{"compound": "InGaZnO4 in the amorphous state", "system": "H atom (of a hydroxyl; nearest O at 0.971 and 1.96 Å; its O has Ga at 2.02 Å (which has 5 O), Ga at 2.08 Å (4 O), Zn at 2.10 Å (5 O)) at an O vacancy holding two H (charge +2; as one H on metal and a hydroxyl; the missing O was bonded to 1 In and 2 Ga; nearest metals Ga at 1.9 Å, Ga at 2.1 Å, In at 2.3 Å, Zn at 2.9 Å and Zn at 3.1 Å)", "method": "LAK on r²SCAN geometries", "remark": "such values missed their lab check, which had only other elements; a learned potential made the glass; includes a lasting rearrangement of the glass", "²H NMR quadrupolar coupling parameter C_Q [MHz]": 0.276, "EFG asymmetry parameter η": 0.04}